Relaxed structures from a DFT study of interstitial Na at the threading mixed (a+c) dislocation in AlN (P63mc)

They can include metastable forms and reference structures, such as a clean host or a free molecule. Learned potentials proposed many of the starting structures, and made any amorphous part.

The defect in the dipole's cell (Al336N336Na, charge -1), relaxed in r2SCAN:
673
Lattice="18.421 -18.8895 1.8583 18.7425 18.8895 -2.6399 0 0 9.9566" pbc="T T T"
N 22.907 11.654 -1.527
Al 27.467 7.259 -1.394
N 16.725 11.747 -1.441
N 19.852 11.693 -1.397
Al 25.931 9.863 -1.257
Al 13.473 9.98 -1.203
N 18.608 14.408 -1.177
N 21.622 14.373 -1.243
Al 24.429 7.207 -1.075
N 15.586 14.482 -1.144
Al 26.059 4.573 -1.044
Al 15.099 7.226 -1.019
Al 22.876 9.871 -0.986
Al 24.469 12.525 -1
Al 18.253 7.223 -0.889
Al 21.365 7.202 -0.909
Al 16.65 9.928 -0.937
Al 19.789 9.894 -0.876
Al 15.159 12.659 -0.875
N 20.445 17.105 -0.918
N 17.381 17.17 -0.86
Al 27.913 2.025 -0.792
Al 16.825 4.531 -0.812
Al 19.952 4.526 -0.78
Al 23.033 4.518 -0.849
Al 21.422 12.57 -0.793
Al 24.846 1.843 -0.691
Al 18.324 12.597 -0.75
Al 34.54 1.072 -0.587
Al 31.386 1.207 -0.634
Al 18.669 1.832 -0.596
Al 21.759 1.824 -0.623
Al 29.5 -0.484 -0.494
Al 17.174 15.336 -0.461
Al 20.16 15.29 -0.514
Al 26.619 -0.827 -0.448
N 31.963 4.779 -0.254
Al 18.967 18.028 -0.204
Al 28.382 -3.591 -0.099
Na 30.818 -2.682 -0.084
Al 9.446 0.461 -0.071
Al 33.423 3.723 -0.06
N 7.09 4.406 -0.021
Al 6.565 0.784 0.067
Al 3.515 0.876 0.09
Al 13.17 -3.671 0.234
Al 30.235 -6.138 0.324
N 28.938 4.719 0.329
N 8.818 7.075 0.269
Al 5.429 3.538 0.394
N 10.376 9.869 0.378
N 10.372 4.265 0.464
N 27.423 7.275 0.49
N 8.729 -4.663 0.645
Al 8.62 3.435 0.596
Al 30.55 4.021 0.601
N 11.957 7.112 0.618
N 25.889 9.892 0.628
Al 11.76 -6.364 0.714
Al 7.18 6.199 0.683
N 13.508 9.954 0.719
N 7.175 -7.272 0.804
N 26.049 4.562 0.838
N 24.409 7.214 0.812
N 13.672 4.419 0.946
Al 29.004 6.447 0.917
N 15.119 7.207 0.895
N 22.849 9.892 0.906
N 24.414 12.568 0.888
Al 10.245 -9.011 0.985
Al 10.278 -3.862 1.01
N 23.044 4.508 1.044
Al 10.356 6.124 1.014
N 18.265 7.219 1.016
N 21.363 7.204 0.987
N 16.662 9.936 0.972
N 19.78 9.91 1.024
N 15.156 12.681 1.031
N 32.786 -1.446 1.077
N 28.008 1.976 1.103
N 16.848 4.509 1.096
N 19.97 4.513 1.121
Al 11.923 8.977 1.143
Al 27.462 9.024 1.058
N 21.381 12.603 1.104
Al 8.744 -6.409 1.215
N 5.851 -4.576 1.187
N 24.888 1.82 1.207
N 18.293 12.631 1.155
N 29.663 -0.823 1.289
N 34.555 1.089 1.319
N 31.446 1.34 1.269
N 12.497 1.621 1.318
N 15.598 1.776 1.3
N 18.692 1.813 1.306
N 21.786 1.808 1.277
Al 25.976 6.348 1.316
Al 13.494 11.8 1.303
N 26.666 -0.85 1.445
Al 27.628 3.765 1.391
Al 13.549 6.271 1.395
Al 15.059 9.043 1.443
Al 24.405 8.985 1.383
N 20.058 15.332 1.382
N 16.965 15.375 1.428
Al 32.892 -3.203 1.496
N 7.81 -1.966 1.51
N 20.496 -0.896 1.504
N 23.577 -0.895 1.473
Al 12.153 3.452 1.525
Al 22.925 6.305 1.546
N 4.759 -1.832 1.633
N 11.316 -1.326 1.63
N 14.34 -0.983 1.626
N 17.419 -0.904 1.551
Al 24.618 3.626 1.632
Al 16.704 6.331 1.586
Al 19.833 6.319 1.631
Al 18.214 9.023 1.59
Al 21.33 8.992 1.566
Al 16.685 11.737 1.633
Al 22.915 11.653 1.563
N 22.322 -14.39 1.717
N 19.216 -14.324 1.744
Al 7.404 -3.746 1.746
N 19.206 -3.601 1.729
N 22.283 -3.609 1.688
N 25.388 -3.592 1.716
Al 15.314 3.597 1.702
Al 21.545 3.615 1.74
Al 19.833 11.691 1.682
N 18.89 18.066 1.692
N 20.905 -6.312 1.845
N 28.561 -3.563 1.829
Al 34.383 -0.707 1.754
N 9.416 0.492 1.791
Al 26.526 0.988 1.839
Al 18.443 3.626 1.762
N 33.388 3.774 1.809
Al 21.573 14.359 1.845
N 16.162 -14.256 1.91
N 24.061 -11.75 1.911
N 20.92 -11.685 1.868
N 19.411 -8.987 1.947
N 22.522 -9.026 1.905
N 17.822 -6.295 1.947
N 24.017 -6.329 1.856
N 16.152 -3.62 1.852
Al 31.314 -0.481 1.866
Al 23.377 0.92 1.907
Al 15.3 14.448 1.895
Al 18.491 14.397 1.914
Al 18.866 -17.954 1.992
N 17.829 -11.635 1.98
N 25.659 -9.057 2.003
N 27.152 -6.309 1.982
Al 4.436 -3.64 2.013
N 6.572 0.823 1.956
Al 14.121 0.848 1.999
N 3.53 0.903 1.989
Al 17.187 0.912 1.975
Al 20.273 0.917 1.952
Al 29.721 1.78 2.022
N 16.336 -8.96 2.129
N 13.142 -3.748 2.099
Al 22.073 -1.793 2.145
Al 25.171 -1.763 2.131
Al 28.29 -1.71 2.106
Al 33.055 1.995 2.066
Al 20.734 -15.289 2.233
N 14.766 -6.329 2.182
Al 18.994 -1.79 2.186
Al 11.175 0.532 2.173
Al 17.32 17.144 2.227
Al 20.394 17.085 2.158
Al 17.677 -15.227 2.326
N 14.781 -11.566 2.252
N 30.364 -6.187 2.265
Al 20.77 -4.503 2.344
Al 23.865 -4.504 2.339
Al 15.932 -1.811 2.271
Al 9.491 -1.475 2.339
Al 6.365 -1.011 2.297
N 5.448 3.571 2.301
Al 22.46 -12.62 2.42
Al 17.715 -4.495 2.438
Al 27.004 -4.468 2.432
Al 12.894 -1.959 2.394
Al 3.281 -0.916 2.374
N 30.385 3.649 2.383
Al 19.366 -12.571 2.46
Al 20.962 -9.902 2.498
Al 24.076 -9.944 2.524
N 13.261 -8.957 2.456
Al 19.38 -7.195 2.507
Al 22.47 -7.217 2.456
Al 25.597 -7.224 2.53
N 8.636 3.442 2.488
Al 17.886 -9.871 2.618
N 11.709 -6.333 2.593
Al 14.706 -4.541 2.649
N 7.201 6.21 2.591
Al 16.31 -12.521 2.654
N 11.722 -11.574 2.681
Al 27.22 -9.969 2.698
Al 16.331 -7.189 2.689
Al 28.757 -7.156 2.736
Al 8.199 1.601 2.654
Al 5.121 1.746 2.673
Al 2.047 1.81 2.694
N 10.146 -3.651 2.781
Al 31.941 4.57 2.809
N 28.967 6.331 2.798
Al 14.839 -9.829 2.888
N 10.196 -8.984 2.867
Al 30.22 -4.395 2.88
N 10.41 6.119 2.937
N 27.425 8.973 2.939
Al 13.289 -7.196 3.015
Al 7.09 4.371 3.043
Al 13.316 -12.412 3.068
N 8.686 -6.354 3.094
Al 11.702 -4.547 3.109
N 11.964 8.952 3.062
N 32.252 -3.413 3.159
N 25.931 6.303 3.201
N 13.535 11.803 3.215
Al 11.781 -9.835 3.275
N 27.546 3.658 3.268
N 13.582 6.25 3.305
Al 8.785 7.067 3.331
N 24.373 8.964 3.271
N 12.138 3.456 3.418
N 22.889 6.282 3.44
N 15.087 9.037 3.355
Al 10.335 9.862 3.446
Al 10.259 -7.24 3.461
N 24.555 3.589 3.524
Al 10.409 4.297 3.547
Al 29.126 4.58 3.506
N 16.704 6.315 3.492
N 19.811 6.304 3.532
N 18.216 9.026 3.493
N 21.314 8.987 3.461
N 22.902 11.657 3.452
N 16.707 11.769 3.545
N 7.293 -3.657 3.612
N 34.259 -0.748 3.629
N 15.295 3.573 3.609
N 21.498 3.587 3.639
Al 27.491 7.22 3.582
N 19.839 11.707 3.582
N 31.331 -0.544 3.73
N 26.418 0.94 3.743
N 18.41 3.601 3.666
Al 11.94 7.131 3.681
Al 25.939 9.85 3.721
N 21.591 14.38 3.736
Al 8.844 -4.621 3.766
N 23.31 0.885 3.808
N 29.524 1.279 3.789
Al 13.479 9.973 3.788
N 18.52 14.436 3.805
N 15.359 14.553 3.798
N 18.881 -17.931 3.896
Al 7.219 -7.253 3.905
N 4.348 -3.591 3.904
N 14.094 0.81 3.894
N 17.15 0.876 3.874
N 20.224 0.884 3.853
N 33.019 2.042 3.936
Al 26.079 4.565 3.936
Al 24.438 7.202 3.904
N 22.022 -1.826 4.045
N 25.11 -1.801 4.031
N 28.214 -1.718 4.011
N 11.154 0.56 4.048
Al 13.648 4.466 4.007
Al 15.101 7.225 3.961
Al 16.644 9.939 4.042
Al 22.877 9.871 3.991
Al 24.469 12.521 3.978
N 20.746 -15.264 4.136
N 18.947 -1.826 4.084
Al 23.038 4.518 4.128
Al 18.252 7.227 4.089
Al 21.366 7.204 4.069
Al 19.785 9.901 4.1
Al 15.135 12.696 4.11
N 20.419 17.115 4.056
N 17.339 17.197 4.123
N 17.672 -15.202 4.222
N 20.724 -4.53 4.241
N 23.808 -4.535 4.239
N 15.887 -1.853 4.167
Al 32.646 -1.683 4.173
N 9.431 -1.371 4.239
N 6.3 -0.956 4.199
Al 27.886 1.985 4.216
Al 16.826 4.531 4.166
Al 19.953 4.527 4.198
Al 18.31 12.614 4.234
Al 21.417 12.573 4.186
N 22.465 -12.601 4.321
Al 5.851 -4.595 4.289
N 17.663 -4.53 4.33
N 26.896 -4.495 4.322
N 12.872 -2.017 4.271
N 3.213 -0.869 4.272
Al 24.841 1.84 4.278
N 19.356 -12.555 4.355
N 20.947 -9.899 4.396
N 24.075 -9.945 4.429
N 19.345 -7.21 4.402
N 22.446 -7.232 4.358
N 25.584 -7.246 4.439
Al 29.58 -0.558 4.412
Al 34.484 1.008 4.4
Al 31.392 1.239 4.373
Al 12.498 1.691 4.389
Al 15.581 1.808 4.375
Al 18.669 1.832 4.382
Al 21.757 1.824 4.354
N 16.282 -12.508 4.54
N 17.855 -9.87 4.509
N 14.639 -4.582 4.532
Al 26.624 -0.824 4.518
N 8.145 1.665 4.544
Al 20.117 15.299 4.458
Al 17.026 15.366 4.499
Al 17.405 -17.005 4.629
N 27.229 -10 4.611
N 16.278 -7.214 4.577
N 28.736 -7.249 4.643
N 29.899 -4.541 4.626
Al 7.751 -2.038 4.611
Al 17.402 -0.881 4.63
Al 20.475 -0.88 4.582
Al 23.55 -0.877 4.552
N 1.993 1.849 4.593
N 5.076 1.791 4.571
Al 4.716 -1.861 4.712
Al 11.287 -1.204 4.727
Al 14.327 -0.94 4.704
N 31.81 4.649 4.67
Al 19.245 -14.36 4.832
Al 22.339 -14.417 4.793
N 14.783 -9.864 4.774
Al 19.191 -3.587 4.81
Al 22.256 -3.597 4.763
Al 25.33 -3.579 4.783
Al 18.938 18.031 4.779
N 13.232 -12.516 4.938
Al 20.93 -11.698 4.948
N 13.226 -7.234 4.898
Al 20.896 -6.304 4.923
Al 23.999 -6.318 4.928
Al 16.151 -3.598 4.939
Al 28.428 -3.532 4.897
Al 9.443 0.462 4.908
Al 33.376 3.715 4.905
Al 16.202 -14.304 5.005
Al 24.054 -11.759 4.981
Al 19.418 -8.988 5.029
Al 22.516 -9.024 4.98
Al 17.824 -6.29 5.033
Al 27.134 -6.284 5.043
N 11.615 -4.632 4.976
Al 6.559 0.785 5.046
N 7.085 4.404 4.957
Al 17.853 -11.656 5.065
Al 25.641 -9.052 5.069
Al 3.503 0.875 5.071
N 11.731 -9.882 5.157
Al 16.352 -8.976 5.222
Al 13.169 -3.674 5.213
N 8.814 7.069 5.247
N 10.201 -7.282 5.34
Al 14.784 -6.316 5.279
Al 30.247 -6.207 5.342
Al 14.807 -11.635 5.363
Al 5.423 3.537 5.372
N 10.371 4.264 5.442
N 29.048 4.558 5.371
N 10.362 9.856 5.359
N 27.447 7.226 5.455
Al 13.298 -8.984 5.552
N 8.725 -4.668 5.624
Al 8.617 3.435 5.574
N 11.958 7.113 5.598
N 25.902 9.873 5.604
Al 11.76 -6.371 5.694
Al 7.177 6.195 5.661
N 13.513 9.967 5.707
Al 11.782 -11.63 5.792
N 7.176 -7.28 5.785
N 26.07 4.539 5.817
N 24.421 7.202 5.791
Al 30.612 3.673 5.875
N 13.672 4.42 5.924
Al 29.028 6.348 5.876
N 15.12 7.21 5.875
N 16.663 9.941 5.949
N 22.857 9.884 5.883
N 24.424 12.558 5.864
Al 10.252 -9.024 5.969
Al 10.276 -3.871 5.988
N 23.046 4.506 6.021
Al 10.356 6.124 5.992
N 18.266 7.219 5.993
N 21.367 7.201 5.965
Al 27.474 8.987 6.027
N 19.785 9.904 5.999
N 15.177 12.738 6.023
N 32.713 -1.577 6.056
N 31.242 1.823 6.119
N 27.938 1.896 6.1
N 16.847 4.509 6.075
N 19.969 4.514 6.099
Al 11.923 8.983 6.12
N 18.314 12.626 6.137
N 21.392 12.597 6.083
Al 8.746 -6.416 6.194
N 5.84 -4.577 6.167
N 24.858 1.817 6.181
N 29.571 -0.609 6.311
N 34.452 1.106 6.296
N 12.495 1.621 6.297
N 15.596 1.776 6.278
N 18.687 1.813 6.284
N 21.775 1.808 6.255
Al 25.992 6.327 6.293
Al 13.483 11.842 6.279
N 26.606 -0.843 6.417
Al 27.642 3.696 6.373
Al 13.549 6.272 6.373
Al 15.06 9.05 6.422
Al 24.414 8.976 6.36
N 20.117 15.336 6.352
N 17.126 15.393 6.391
N 17.337 -16.982 6.522
N 7.806 -1.967 6.488
N 17.415 -0.905 6.529
N 20.487 -0.896 6.482
N 23.556 -0.895 6.451
Al 12.152 3.452 6.502
Al 22.93 6.302 6.522
Al 21.335 8.987 6.543
Al 22.925 11.645 6.54
N 4.748 -1.831 6.61
N 11.315 -1.325 6.608
N 14.338 -0.983 6.605
Al 24.618 3.624 6.609
Al 16.704 6.332 6.564
Al 19.834 6.319 6.609
Al 18.216 9.024 6.566
Al 16.693 11.741 6.604
N 22.314 -14.392 6.696
N 19.199 -14.334 6.726
Al 7.399 -3.748 6.723
N 19.198 -3.603 6.707
N 22.264 -3.611 6.664
N 25.331 -3.597 6.687
Al 32.412 -3.383 6.678
Al 34.284 -0.729 6.688
Al 15.313 3.597 6.68
Al 18.442 3.626 6.74
Al 21.544 3.616 6.717
Al 19.846 11.68 6.66
N 18.942 18.079 6.674
N 20.913 -11.69 6.846
N 20.899 -6.316 6.824
N 24.006 -6.334 6.835
N 16.149 -3.623 6.831
N 28.374 -3.503 6.779
N 9.414 0.491 6.77
Al 26.454 0.976 6.835
N 33.361 3.844 6.788
Al 21.608 14.354 6.819
N 16.135 -14.266 6.889
N 24.057 -11.753 6.889
N 19.405 -8.991 6.925
N 22.517 -9.031 6.883
N 17.816 -6.301 6.926
N 6.566 0.822 6.934
Al 20.265 0.916 6.931
Al 23.356 0.919 6.888
Al 29.585 1.22 6.852
Al 18.58 14.392 6.874
Al 15.528 14.524 6.917
Al 18.845 -17.965 6.979
N 17.817 -11.642 6.957
N 25.654 -9.063 6.979
N 27.138 -6.308 6.959
Al 4.422 -3.641 6.989
Al 31.132 -1.24 6.979
Al 14.12 0.848 6.977
N 3.517 0.904 6.967
Al 17.184 0.911 6.953
Al 32.945 2.062 7.038
N 16.323 -8.976 7.109
N 13.142 -3.75 7.078
Al 22.058 -1.796 7.123
Al 25.132 -1.774 7.107
Al 28.188 -1.679 7.082
Al 20.428 17.083 7.134
Al 20.723 -15.292 7.213
N 14.747 -11.61 7.241
N 14.761 -6.334 7.161
N 30.31 -6.263 7.231
Al 15.929 -1.813 7.25
Al 18.988 -1.792 7.164
Al 11.174 0.532 7.152
Al 17.385 17.154 7.176
Al 17.65 -15.244 7.304
Al 20.758 -4.506 7.323
Al 23.832 -4.511 7.317
Al 9.49 -1.477 7.316
Al 6.36 -1.012 7.274
N 5.444 3.571 7.278
Al 19.356 -12.577 7.437
Al 22.455 -12.622 7.398
N 13.251 -8.971 7.433
Al 22.462 -7.223 7.435
Al 17.709 -4.499 7.416
Al 26.916 -4.467 7.395
Al 12.892 -1.96 7.371
Al 3.269 -0.916 7.351
Al 20.957 -9.906 7.476
Al 24.072 -9.947 7.501
Al 19.375 -7.199 7.485
Al 25.588 -7.231 7.502
Al 30.021 -4.345 7.505
N 8.633 3.441 7.465
Al 16.3 -12.533 7.637
Al 17.88 -9.877 7.596
N 11.708 -6.338 7.572
Al 14.704 -4.545 7.628
Al 8.196 1.601 7.631
N 7.2 6.209 7.569
N 11.711 -11.602 7.661
Al 27.212 -9.978 7.677
Al 16.326 -7.199 7.666
Al 28.736 -7.175 7.728
Al 5.115 1.745 7.65
Al 2.031 1.811 7.671
N 30.426 3.865 7.67
N 28.927 6.421 7.75
N 10.199 -8.998 7.847
N 10.149 -3.654 7.756
Al 31.976 4.715 7.845
Al 14.822 -9.855 7.863
N 10.409 6.119 7.915
N 27.412 8.997 7.912
Al 13.269 -12.517 8.02
Al 13.286 -7.207 7.993
Al 7.089 4.37 8.021
N 11.962 8.955 8.036
N 8.69 -6.361 8.071
Al 11.703 -4.551 8.087
N 27.515 3.667 8.237
N 25.925 6.311 8.183
N 24.371 8.966 8.249
N 13.529 11.828 8.194
Al 11.779 -9.862 8.258
N 13.581 6.251 8.283
Al 8.785 7.067 8.31
N 15.086 9.04 8.333
Al 10.261 -7.252 8.439
N 12.138 3.457 8.395
Al 29.026 4.695 8.432
N 22.886 6.28 8.418
N 21.316 8.982 8.439
Al 10.336 9.866 8.425
N 32.719 -3.134 8.49
N 24.546 3.588 8.502
Al 10.41 4.298 8.525
N 16.703 6.315 8.47
N 19.811 6.302 8.509
N 18.22 9.019 8.47
N 7.303 -3.661 8.586
N 34.409 -0.617 8.573
N 15.294 3.573 8.587
N 18.409 3.601 8.644
N 21.495 3.586 8.617
Al 8.851 -4.626 8.742
N 31.328 -0.602 8.709
N 26.429 0.947 8.742
N 29.534 1.269 8.744
Al 11.939 7.133 8.657
N 20.225 0.885 8.832
N 23.314 0.886 8.791
N 18.849 -17.927 8.878
Al 7.228 -7.267 8.88
N 4.372 -3.594 8.878
N 14.094 0.811 8.872
N 17.15 0.877 8.852
N 33.006 2.058 8.932
N 22.021 -1.826 9.024
N 25.106 -1.803 9.012
N 28.204 -1.711 8.976
N 11.156 0.561 9.026
Al 13.648 4.467 8.985
N 20.738 -15.264 9.113
N 15.888 -1.851 9.145
N 18.948 -1.824 9.062
Al 32.9 -1.465 9.141
N 17.657 -15.201 9.194
N 20.722 -4.529 9.221
N 23.8 -4.536 9.222
N 12.874 -2.015 9.249
N 9.436 -1.373 9.217
N 6.311 -0.957 9.175
N 3.236 -0.868 9.249
N 19.356 -12.555 9.331
N 22.464 -12.602 9.299
N 22.444 -7.234 9.337
Al 5.867 -4.602 9.264
N 17.664 -4.526 9.308
N 26.86 -4.515 9.304
N 20.948 -9.9 9.374
N 24.074 -9.948 9.407
N 25.575 -7.255 9.413
N 19.346 -7.208 9.38
N 29.865 -4.539 9.383
Al 12.499 1.692 9.367
Al 15.582 1.808 9.353
N 16.292 -12.491 9.522
N 17.86 -9.864 9.487
N 14.64 -4.578 9.51
Al 23.549 -0.876 9.532
N 8.149 1.665 9.521
N 5.084 1.793 9.548
Al 17.354 -17.006 9.594
N 27.228 -9.999 9.592
N 16.284 -7.203 9.553
N 28.729 -7.239 9.642
Al 7.758 -2.042 9.588
Al 17.403 -0.88 9.608
Al 20.475 -0.878 9.561
N 2.009 1.856 9.569
N 14.794 -9.83 9.745
Al 22.252 -3.596 9.745
Al 4.733 -1.864 9.688
Al 11.29 -1.203 9.705
Al 14.328 -0.938 9.681
Al 19.237 -14.362 9.806
Al 22.335 -14.418 9.771
Al 19.191 -3.585 9.789
Al 25.315 -3.577 9.773
N 13.25 -12.431 9.897
Al 20.931 -11.699 9.925
N 13.228 -7.223 9.876
Al 20.897 -6.303 9.902
Al 23.995 -6.32 9.907
Al 16.152 -3.595 9.917
Al 16.201 -14.287 9.979
Al 24.054 -11.761 9.96
Al 17.861 -11.648 10.045
Al 25.637 -9.057 10.049
Al 19.422 -8.985 10.007
Al 22.516 -9.025 9.959
Al 17.828 -6.284 10.01
Al 27.113 -6.301 10.027
N 11.615 -4.626 9.953
N 11.731 -9.854 10.138
Al 16.361 -8.96 10.197
Al 14.823 -11.592 10.322
N 10.2 -7.271 10.317
Al 14.787 -6.31 10.255
Al 13.302 -8.97 10.528
Al 11.771 -11.602 10.752
N 17.372 -16.943 11.491
